Simulation summary

According to r²SCAN, C₆H₈Cl₂N₂Ni (P2/c) (at 6 GPa) has a calculated E_g (direct) of 1.111 eV.
According to r²SCAN, Hf3AlP (Cmcm) has a bulk elastic modulus of 127 GPa.